Relaxed structures from a DFT study of interstitial Mg at the perfect basal screw dislocation in AlN (P63mc)

They can include metastable forms and reference structures, such as a clean host or a free molecule. Learned potentials proposed many of the starting structures, and made any amorphous part.

The defect in the dipole's cell (Al288MgN288, charge +2), relaxed in r2SCAN:
577
Lattice="16.2484 -14.9327 1.5532 16.1962 14.9327 -1.5536 0 0 12.4276" pbc="T T T"
N 22.721 7.211 -0.633
Al 10.139 7.744 -0.611
Al 22.701 5.337 -0.541
Al 20.926 7.789 -0.475
N 20.938 9.678 -0.453
N 20.92 4.715 -0.379
Al 11.946 5.269 -0.393
N 11.933 7.167 -0.444
N 17.339 7.17 -0.371
Al 15.545 7.753 -0.364
N 15.55 9.647 -0.363
Al 11.958 10.206 -0.45
Al 17.342 10.247 -0.355
N 15.546 4.676 -0.29
Al 17.334 5.277 -0.301
N 17.338 12.143 -0.282
Al 15.551 12.726 -0.254
N 11.928 2.188 -0.174
Al 20.869 2.833 -0.243
N 17.323 2.186 -0.14
Al 15.529 2.78 -0.146
N 15.553 -0.306 0.105
N 20.902 -0.316 0.116
Al 17.331 0.289 0.069
Al 22.582 0.389 0.139
Al 11.956 0.285 0.152
N 3.769 2.199 0.185
Al 29.055 2.782 0.235
Al 15.546 -2.204 0.255
Al 20.931 -2.222 0.344
N 11.96 -2.801 0.358
N 10.199 -0.307 0.351
N 22.736 -2.774 0.538
Al 10.176 -2.191 0.508
Mg 25.146 0.231 0.5
N 25.376 2.279 0.515
Al 7.44 2.784 0.509
N 10.157 -5.269 0.641
Al 22.742 -4.694 0.595
N 7.436 4.683 0.569
Al 25.431 5.307 0.688
N 26.396 -5.283 0.912
Al 6.537 -4.661 0.941
Al 9.221 5.258 0.941
N 9.21 7.161 0.921
Al 23.638 7.794 0.899
N 6.526 -2.765 0.968
N 23.632 4.73 0.99
Al 26.46 -2.219 1.127
Al 23.629 2.854 1.066
N 20.03 7.188 1.096
Al 12.854 7.739 1.116
N 12.862 9.629 1.105
Al 20.033 10.26 1.119
N 28.222 -2.839 1.211
Al 4.738 -2.194 1.178
N 9.177 2.19 1.227
N 12.854 4.676 1.184
Al 14.647 5.264 1.249
Al 20.018 5.302 1.181
N 14.646 7.158 1.188
Al 18.234 7.768 1.176
N 18.242 9.659 1.188
Al 14.656 10.228 1.193
Al 6.482 0.326 1.31
N 20.002 2.19 1.348
N 18.236 4.685 1.259
N 14.66 12.123 1.283
Al 18.242 12.737 1.279
N 4.722 -0.298 1.38
N 31.782 -0.308 1.445
N 14.63 2.185 1.425
Al 12.841 2.781 1.365
Al 18.211 2.79 1.393
Al 1.125 0.294 1.468
Al 28.239 0.287 1.489
N 26.567 -0.409 1.566
N 18.24 -0.309 1.647
Al 14.647 0.286 1.641
Al 20.005 0.3 1.646
N 14.634 -12.756 1.695
Al 18.236 -12.142 1.708
N 12.871 -0.306 1.722
N 18.245 -10.244 1.848
N 14.653 -2.796 1.826
Al 18.236 -2.21 1.811
N 23.727 -0.303 1.841
N 28.149 2.19 1.788
Al 4.678 2.802 1.779
Al 14.654 -9.661 1.877
Al 20.037 -9.652 1.924
N 14.645 -7.767 1.928
Al 18.239 -7.177 1.926
N 18.245 -5.279 1.908
Al 14.649 -4.691 1.918
N 20.034 -2.797 1.896
Al 12.861 -2.202 1.883
Al 9.221 0.273 1.896
N 6.436 2.183 1.937
N 12.857 -10.258 1.957
N 20.037 -7.756 2.001
Al 12.855 -7.166 2.013
N 12.857 -5.278 2.013
Al 20.035 -4.699 1.969
Al 26.376 2.808 2.035
N 9.238 -2.772 2.108
Al 23.677 -2.229 2.109
Al 6.496 5.255 2.111
N 9.231 -7.74 2.214
Al 23.661 -7.194 2.211
N 23.67 -5.285 2.163
Al 9.248 -4.67 2.21
N 26.361 4.689 2.195
N 7.452 -5.246 2.475
Al 25.468 -4.727 2.451
Al 7.457 -2.182 2.511
N 10.156 4.682 2.544
N 22.726 7.189 2.476
Al 10.145 7.723 2.485
N 25.441 -2.832 2.554
Al 22.718 5.302 2.561
Al 20.933 7.781 2.635
Al 11.958 10.2 2.647
N 3.832 -2.78 2.732
N 7.503 -0.287 2.718
N 22.673 2.179 2.703
N 20.932 4.7 2.729
Al 11.949 5.261 2.711
N 11.939 7.154 2.658
N 17.342 7.167 2.737
Al 15.549 7.748 2.741
N 15.557 9.64 2.741
N 20.941 9.673 2.656
Al 29.128 -2.216 2.797
Al 10.152 2.793 2.768
N 15.546 4.674 2.817
Al 17.335 5.274 2.807
Al 17.347 10.244 2.751
N 17.351 12.138 2.824
Al 15.569 12.724 2.848
N 11.928 2.189 2.934
Al 20.902 2.809 2.862
N 2.033 -0.298 2.995
N 29.167 -0.322 2.995
Al 3.813 0.31 2.981
Al 25.537 0.266 3.027
Al 30.922 0.288 3.041
N 17.321 2.185 2.968
Al 15.529 2.779 2.961
N 17.336 -12.741 3.239
N 15.554 -0.307 3.213
N 20.953 -0.313 3.23
Al 17.332 0.288 3.177
Al 22.705 0.325 3.248
Al 15.55 -12.15 3.265
Al 11.956 0.286 3.26
N 3.772 2.201 3.294
N 15.551 -10.255 3.412
Al 17.344 -9.658 3.409
N 17.34 -2.797 3.372
Al 15.546 -2.205 3.362
Al 20.94 -2.219 3.444
Al 29.072 2.783 3.35
N 20.947 -10.233 3.477
Al 11.961 -9.654 3.546
N 17.341 -7.763 3.473
Al 15.546 -7.176 3.479
N 15.549 -5.282 3.471
N 20.951 -5.284 3.537
Al 17.339 -4.695 3.453
N 11.959 -2.799 3.467
N 10.198 -0.305 3.459
N 11.945 -7.762 3.574
Al 20.945 -7.186 3.569
Al 11.955 -4.689 3.574
N 22.73 -2.795 3.637
Al 10.175 -2.19 3.616
N 25.412 2.147 3.583
Al 7.441 2.789 3.619
N 22.742 -7.777 3.737
Al 10.154 -7.158 3.746
Al 22.74 -4.705 3.685
N 7.437 4.691 3.68
N 10.159 -5.266 3.752
Al 25.442 5.283 3.781
N 26.406 -5.316 4.004
N 9.216 7.171 4.033
Al 23.642 7.782 4.002
Al 6.537 -4.658 4.052
N 6.527 -2.763 4.078
Al 26.43 -2.246 4.119
Al 23.656 2.791 4.147
N 23.654 4.678 4.093
Al 9.225 5.262 4.052
N 20.032 7.18 4.203
Al 12.858 7.728 4.214
N 12.87 9.616 4.199
Al 20.035 10.257 4.227
N 28.208 -2.837 4.312
Al 4.738 -2.193 4.287
N 9.178 2.194 4.336
N 12.853 4.68 4.295
Al 20.023 5.291 4.283
N 14.649 7.155 4.296
Al 18.237 7.763 4.283
N 18.243 9.656 4.297
Al 14.665 10.22 4.293
N 26.507 -0.379 4.417
Al 6.483 0.328 4.416
N 20.004 2.185 4.449
N 18.238 4.682 4.366
Al 14.648 5.261 4.356
N 14.679 12.113 4.38
Al 18.244 12.735 4.389
N 4.723 -0.297 4.488
N 14.628 2.186 4.532
Al 12.84 2.784 4.474
Al 18.215 2.787 4.497
N 31.819 -0.312 4.567
Al 1.147 0.297 4.582
Al 28.248 0.257 4.56
Al 14.646 0.286 4.748
Al 20.022 0.296 4.736
N 14.66 -12.746 4.812
Al 18.238 -12.141 4.816
N 12.87 -0.305 4.83
N 18.25 -0.31 4.751
N 14.652 -2.798 4.934
Al 18.235 -2.211 4.914
N 23.773 -0.327 4.947
N 28.151 2.162 4.894
Al 4.68 2.805 4.888
N 18.245 -10.244 4.956
Al 14.657 -9.662 4.986
Al 20.037 -9.653 5.03
N 14.647 -7.768 5.035
Al 18.239 -7.179 5.033
N 18.243 -5.282 5.014
Al 14.648 -4.694 5.025
N 20.028 -2.803 4.993
Al 12.861 -2.201 4.991
Al 9.222 0.277 5.005
N 6.437 2.185 5.044
N 12.863 -10.259 5.072
N 20.037 -7.759 5.108
Al 12.854 -7.176 5.12
N 12.857 -5.285 5.12
Al 20.032 -4.705 5.069
Al 26.384 2.785 5.121
N 9.238 -2.772 5.217
Al 23.682 -2.245 5.18
Al 6.499 5.264 5.224
N 9.235 -7.759 5.318
Al 23.66 -7.209 5.309
N 23.663 -5.307 5.259
Al 9.247 -4.67 5.319
N 26.362 4.662 5.29
Al 25.458 -4.765 5.513
N 7.454 -5.255 5.58
N 25.44 -2.881 5.573
Al 7.457 -2.18 5.619
N 22.731 7.171 5.575
Al 10.141 7.748 5.597
N 10.157 4.69 5.654
Al 22.727 5.279 5.654
Al 20.937 7.773 5.739
N 3.834 -2.783 5.841
N 7.503 -0.284 5.826
N 22.668 2.154 5.799
N 20.936 4.69 5.834
Al 11.947 5.272 5.82
N 11.935 7.175 5.767
N 17.34 7.166 5.844
Al 15.547 7.747 5.849
N 20.944 9.666 5.763
Al 11.993 10.163 5.754
Al 29.158 -2.233 5.88
Al 25.481 0.243 5.857
Al 10.152 2.798 5.877
N 15.546 4.674 5.926
Al 17.335 5.273 5.912
N 15.552 9.64 5.852
Al 17.345 10.243 5.858
N 17.345 12.138 5.933
N 11.927 2.192 6.042
Al 20.9 2.8 5.96
Al 15.561 12.72 5.958
N 2.04 -0.3 6.111
N 29.169 -0.342 6.073
Al 3.817 0.311 6.092
Al 30.923 0.282 6.137
N 17.32 2.183 6.072
Al 15.529 2.779 6.067
N 15.554 -0.307 6.317
N 20.952 -0.326 6.336
Al 17.333 0.286 6.277
Al 22.697 0.305 6.305
N 17.345 -12.739 6.351
Al 15.558 -12.147 6.38
Al 11.956 0.289 6.367
N 3.775 2.203 6.403
N 15.553 -10.254 6.525
Al 17.346 -9.658 6.519
N 17.343 -2.798 6.479
Al 15.548 -2.206 6.469
Al 20.923 -2.23 6.537
Al 29.058 2.767 6.459
N 20.95 -10.227 6.586
N 17.342 -7.763 6.582
Al 15.545 -7.179 6.588
N 15.549 -5.284 6.58
N 20.943 -5.291 6.643
Al 17.339 -4.696 6.559
N 11.959 -2.802 6.573
N 10.199 -0.304 6.566
Al 11.961 -9.665 6.654
N 11.944 -7.772 6.683
Al 20.94 -7.191 6.677
Al 11.954 -4.693 6.68
N 22.71 -2.832 6.703
Al 10.176 -2.189 6.723
N 25.398 2.103 6.662
Al 7.442 2.792 6.726
Al 22.73 -4.734 6.771
N 7.439 4.695 6.788
N 22.747 -7.759 6.854
Al 10.153 -7.168 6.852
N 10.158 -5.274 6.858
Al 25.441 5.263 6.883
Al 26.519 -2.43 7.032
N 26.399 -5.257 7.12
N 9.215 7.192 7.139
Al 23.644 7.779 7.099
Al 6.538 -4.661 7.156
N 6.527 -2.765 7.184
N 26.557 -0.538 7.166
Al 23.653 2.776 7.231
N 23.649 4.665 7.199
Al 9.225 5.275 7.159
N 20.03 7.178 7.306
Al 12.856 7.732 7.334
N 12.865 9.622 7.33
Al 20.034 10.257 7.331
N 28.265 -2.89 7.398
Al 4.739 -2.193 7.395
N 9.177 2.194 7.442
N 12.851 4.687 7.402
Al 20.02 5.289 7.383
N 14.646 7.158 7.405
Al 18.236 7.764 7.389
N 18.242 9.657 7.404
Al 14.661 10.223 7.407
Al 6.484 0.33 7.524
N 20 2.179 7.55
N 18.236 4.681 7.472
Al 14.648 5.264 7.464
N 14.658 12.118 7.492
Al 18.239 12.735 7.496
N 4.725 -0.297 7.598
Al 28.215 0.231 7.61
N 14.627 2.188 7.638
Al 12.839 2.788 7.581
Al 18.21 2.786 7.6
N 31.802 -0.315 7.676
Al 1.136 0.294 7.691
Al 20.006 0.291 7.831
N 14.651 -12.752 7.919
Al 18.24 -12.141 7.927
N 12.871 -0.306 7.936
N 18.241 -0.314 7.853
Al 14.646 0.287 7.853
N 14.653 -2.799 8.04
Al 18.236 -2.214 8.022
N 28.11 2.126 7.999
Al 4.681 2.806 7.997
N 18.247 -10.243 8.065
Al 14.652 -9.668 8.095
Al 20.038 -9.651 8.141
N 14.643 -7.773 8.143
Al 18.239 -7.178 8.142
N 18.245 -5.28 8.123
Al 14.648 -4.695 8.131
N 20.04 -2.803 8.107
Al 12.861 -2.201 8.096
N 23.717 -0.429 8.079
Al 9.222 0.277 8.112
N 12.856 -10.275 8.185
N 20.037 -7.756 8.219
Al 12.851 -7.18 8.227
N 12.857 -5.288 8.226
Al 20.035 -4.706 8.18
N 6.438 2.186 8.151
Al 26.34 2.728 8.229
N 9.238 -2.773 8.322
Al 23.538 -2.353 8.283
Al 6.501 5.27 8.329
N 9.236 -7.774 8.423
Al 23.665 -7.175 8.426
N 23.676 -5.238 8.382
Al 9.248 -4.669 8.422
N 26.349 4.63 8.396
Al 25.503 -0.75 8.545
Al 25.472 -4.702 8.647
N 7.456 -5.258 8.683
N 25.464 -2.7 8.676
Al 7.458 -2.18 8.725
Al 22.71 5.309 8.743
N 22.724 7.19 8.671
Al 10.134 7.767 8.709
N 10.155 4.69 8.757
Al 20.931 7.782 8.842
N 3.831 -2.782 8.947
N 7.504 -0.285 8.933
N 22.674 2.164 8.913
N 20.929 4.692 8.936
Al 11.943 5.276 8.929
N 11.926 7.18 8.878
N 20.941 9.672 8.868
Al 11.97 10.2 8.87
Al 29.128 -2.239 8.99
Al 10.151 2.798 8.982
N 15.545 4.676 9.032
Al 17.333 5.275 9.018
N 17.339 7.168 8.95
Al 15.546 7.751 8.958
N 15.55 9.646 8.962
Al 17.342 10.246 8.966
N 17.336 12.142 9.04
N 11.927 2.191 9.148
Al 20.883 2.804 9.058
Al 15.549 12.724 9.065
N 2.032 -0.3 9.219
N 29.108 -0.346 9.162
Al 3.812 0.31 9.199
Al 30.885 0.277 9.236
N 17.321 2.184 9.178
Al 15.528 2.78 9.174
N 15.552 -0.307 9.423
N 20.915 -0.324 9.436
Al 17.329 0.287 9.383
Al 22.631 0.316 9.384
N 17.338 -12.741 9.458
Al 15.55 -12.152 9.487
Al 11.956 0.288 9.474
N 3.772 2.202 9.508
N 15.551 -10.258 9.633
Al 17.344 -9.659 9.626
N 17.343 -2.797 9.587
Al 15.547 -2.205 9.574
Al 29.036 2.777 9.556
N 20.953 -10.225 9.694
N 17.34 -7.763 9.689
Al 15.545 -7.179 9.693
N 15.549 -5.284 9.685
Al 17.339 -4.695 9.667
N 11.96 -2.801 9.678
Al 20.915 -2.227 9.671
N 10.2 -0.305 9.672
Al 11.944 -9.671 9.759
N 11.938 -7.776 9.79
Al 20.944 -7.184 9.786
N 20.952 -5.28 9.755
Al 11.954 -4.69 9.784
Al 10.176 -2.19 9.829
Al 7.44 2.79 9.831
Al 22.736 -4.716 9.931
N 22.727 -2.801 9.888
N 25.327 2.372 9.935
N 7.438 4.692 9.891
N 22.75 -7.75 9.956
Al 10.15 -7.164 9.954
N 10.158 -5.271 9.961
Al 25.432 5.282 9.984
N 26.382 -5.227 10.23
N 26.422 -0.427 10.201
N 9.215 7.181 10.242
Al 23.638 7.78 10.208
Al 6.538 -4.662 10.261
N 6.527 -2.766 10.289
N 23.609 4.763 10.31
Al 9.224 5.27 10.263
Al 26.459 -2.323 10.405
Al 23.527 2.925 10.384
N 20.03 7.186 10.412
Al 12.851 7.742 10.441
N 12.857 9.634 10.429
Al 20.032 10.261 10.438
N 28.221 -2.834 10.525
Al 4.738 -2.194 10.5
Al 25.092 0.707 10.498
N 9.176 2.192 10.547
N 12.851 4.684 10.506
Al 20.018 5.298 10.49
N 14.643 7.161 10.51
Al 18.234 7.767 10.495
N 18.24 9.66 10.51
Al 14.653 10.231 10.516
Al 6.483 0.328 10.63
N 18.235 4.685 10.578
Al 14.646 5.266 10.571
N 14.648 12.13 10.602
Al 18.236 12.737 10.601
N 4.723 -0.298 10.703
Al 28.176 0.272 10.706
N 14.629 2.187 10.745
N 20.002 2.192 10.662
Al 12.839 2.786 10.687
Al 18.207 2.791 10.708
N 31.776 -0.311 10.775
Al 1.121 0.293 10.794
Al 19.994 0.304 10.946
N 14.626 -12.756 11.02
Al 18.238 -12.142 11.032
N 12.871 -0.306 11.043
N 18.234 -0.309 10.962
Al 14.646 0.286 10.961
N 14.654 -2.797 11.147
Al 18.231 -2.21 11.133
N 28.085 2.165 11.099
Al 4.679 2.803 11.102
N 18.247 -10.243 11.171
Al 14.649 -9.665 11.198
Al 20.038 -9.65 11.248
N 14.643 -7.77 11.248
Al 18.239 -7.177 11.249
N 18.244 -5.28 11.23
Al 14.648 -4.692 11.237
N 20.028 -2.8 11.222
Al 12.861 -2.202 11.203
N 23.677 -0.244 11.166
Al 9.221 0.275 11.217
N 12.85 -10.266 11.286
N 20.038 -7.754 11.325
Al 12.853 -7.17 11.327
N 12.857 -5.281 11.329
Al 20.032 -4.702 11.293
N 6.436 2.184 11.256
N 9.238 -2.774 11.428
Al 23.671 -2.219 11.44
Al 26.372 2.902 11.448
Al 6.498 5.261 11.434
N 9.234 -7.758 11.522
Al 23.666 -7.183 11.54
N 23.68 -5.266 11.499
Al 9.246 -4.671 11.529
N 26.364 4.752 11.523
N 7.453 -5.256 11.79
Al 25.468 -4.694 11.797
Al 7.457 -2.181 11.831
N 25.462 -2.751 11.889
N 10.156 4.684 11.862
N 7.503 -0.286 12.039
N 22.648 2.222 12.039
N 3.828 -2.779 12.052
Al 29.115 -2.221 12.121
Al 10.152 2.794 12.088
N 2.028 -0.299 12.318
N 29.055 -0.321 12.268
Al 3.809 0.309 12.302
Al 30.865 0.278 12.342
N 17.331 -12.742 12.56
Al 15.544 -12.153 12.586
N 15.548 -10.258 12.735
Al 17.342 -9.659 12.731
N 17.341 -2.796 12.695
N 20.949 -10.23 12.799
N 17.339 -7.763 12.795
Al 15.544 -7.176 12.799
N 15.548 -5.282 12.792
Al 17.338 -4.694 12.775
Al 11.966 -9.628 12.866
N 11.949 -7.746 12.894
Al 20.947 -7.181 12.893
N 20.956 -5.275 12.861
Al 11.953 -4.692 12.891
N 22.745 -7.767 13.061
Al 10.15 -7.164 13.062
